{"formula": "monoclinic NaLiMnO3", "sg": "C2/m", "xc": "r2SCAN+U", "remark": "the magnetic order is undecided", "largest atomic moment [μB]": 2.66, "magnetisation [T]": 0.63, "lead of parallel spins over the best other order [meV per magnetic atom]": 0.0}
{"formula": "orthorhombic Tl2CuBrF3", "sg": "Aea2", "xc": "r²SCAN", "remark": "the magnetic order is undecided", "largest atomic moment [μB]": 0.69, "magnetisation [T]": 0.00, "lead of parallel spins over the best other order [meV per magnetic atom]": 0.0}
{"formula": "hexagonal Fe6CdGe6", "sg": "P6/mmm", "xc": "r²SCAN", "largest atomic moment [μB]": 2.53, "magnetisation [T]": 0.00, "size of the spin polarisation at Fermi level [%]": 0.0, "lead of parallel spins over the best other order [meV per magnetic atom]": -30.4}
{"formula": "tetragonal MnCo2PtN", "sg": "P4/mmm", "xc": "r²SCAN", "largest atomic moment [μB]": 3.20, "magnetisation [T]": 1.51, "size of the spin polarisation at Fermi level [%]": 56, "lead of parallel spins over the best other order [meV per magnetic atom]": 45}
{"formula": "orthorhombic Tl2MnCr2O6", "sg": "Pnma", "xc": "r2SCAN+rVV10", "largest atomic moment [μB]": 2.57, "magnetisation [T]": 0.00, "lead of parallel spins over the best other order [meV per magnetic atom]": -18}
{"formula": "trigonal BiMnRuO6", "sg": "P-31c", "xc": "r²SCAN", "largest atomic moment [μB]": 2.44, "magnetisation [T]": 0.00, "lead of parallel spins over the best other order [meV per magnetic atom]": -92}
{"formula": "rhombohedral CaReO3", "sg": "R-3c", "xc": "BEEF-vdW", "largest atomic moment [μB]": 1.17, "magnetisation [T]": 0.00, "lead of parallel spins over the best other order [meV per magnetic atom]": -306}
{"formula": "hexagonal Cs3CuO3", "sg": "P-62m", "xc": "r²SCAN", "largest atomic moment [μB]": 0.76, "magnetisation [T]": 0.00, "lead of parallel spins over the best other order [meV per magnetic atom]": -2}
{"formula": "orthorhombic Co9H", "sg": "Immm", "xc": "r²SCAN", "largest atomic moment [μB]": 1.98, "magnetisation [T]": 1.92, "size of the spin polarisation at Fermi level [%]": 66, "lead of parallel spins over the best other order [meV per magnetic atom]": 232}
{"formula": "monoclinic WMoH2Br4", "sg": "C2/m", "xc": "r2SCAN+U", "largest atomic moment [μB]": 1.36, "magnetisation [T]": 0.00}
{"formula": "CsCr(SeO4)2", "sg": "P-3", "xc": "r²SCAN", "largest atomic moment [μB]": 2.41, "magnetisation [T]": 0.00, "lead of parallel spins over the best other order [meV per magnetic atom]": -1}
{"formula": "Zr2TiI6", "sg": "P21/m", "xc": "r2SCAN+rVV10", "largest atomic moment [μB]": 1.51, "magnetisation [T]": 0.00, "lead of parallel spins over the best other order [meV per magnetic atom]": -67}